Crystal, Space group, Method, Result
Al16Pd7Hf6, Fm-3m, r²SCAN, imaginary dielectric function ε2 (interband only) at 0.5 eV 60; imaginary dielectric function ε2 (interband only) at 0.75 eV 26; imaginary dielectric function ε2 (interband only) at 1 eV 22; imaginary dielectric function ε2 (interband only) at 1.25 eV 18; imaginary dielectric function ε2 (interband only) at 1.5 eV 24; imaginary dielectric function ε2 (interband only) at 2 eV 21
Cd2Pr, P6/mmm, r²SCAN, imaginary dielectric function ε2 (interband only) at 0.5 eV 25; imaginary dielectric function ε2 (interband only) at 0.75 eV 31; imaginary dielectric function ε2 (interband only) at 1 eV 30; imaginary dielectric function ε2 (interband only) at 1.25 eV 24; imaginary dielectric function ε2 (interband only) at 1.5 eV 27; imaginary dielectric function ε2 (interband only) at 2 eV 11
Sn3Ca7O2, Cmmm, r²SCAN, imaginary dielectric function ε2 (interband only) at 0.5 eV 20; imaginary dielectric function ε2 (interband only) at 0.75 eV 10; imaginary dielectric function ε2 (interband only) at 1 eV 8.1; imaginary dielectric function ε2 (interband only) at 1.25 eV 8.7; imaginary dielectric function ε2 (interband only) at 1.5 eV 9.3; imaginary dielectric function ε2 (interband only) at 2 eV 12
AgCuPd4, P4/mmm, r²SCAN, imaginary dielectric function ε2 (interband only) at 0.5 eV 58; imaginary dielectric function ε2 (interband only) at 0.75 eV 48; imaginary dielectric function ε2 (interband only) at 1 eV 37; imaginary dielectric function ε2 (interband only) at 1.25 eV 29; imaginary dielectric function ε2 (interband only) at 1.5 eV 22; imaginary dielectric function ε2 (interband only) at 2 eV 17
Pt4RhTa5, P4/mmm, r²SCAN, imaginary dielectric function ε2 (interband only) at 3 eV 13; imaginary dielectric function ε2 (interband only) at 5 eV 12
AuNiTa, C2/m, r²SCAN, imaginary dielectric function ε2 (interband only) at 3 eV 20; imaginary dielectric function ε2 (interband only) at 5 eV 12
Al12Cu7Ca2, P-3, r²SCAN, imaginary dielectric function ε2 (interband only) at 0.5 eV 112; imaginary dielectric function ε2 (interband only) at 0.75 eV 70; imaginary dielectric function ε2 (interband only) at 1 eV 52; imaginary dielectric function ε2 (interband only) at 1.25 eV 39; imaginary dielectric function ε2 (interband only) at 1.5 eV 29; imaginary dielectric function ε2 (interband only) at 2 eV 28
Sc8PTe3S3, R-3m, r²SCAN, imaginary dielectric function ε2 (interband only) at 3 eV 7.1; imaginary dielectric function ε2 (interband only) at 5 eV 6.6